Computed values

Ba2HfZrO6 [P4/mmm], uniaxial strain ε = +1.5% along [100] by PBE => energy relative to the unstrained cell 2.304 meV/atom, uniaxial stress, positive in tension 3.439 GPa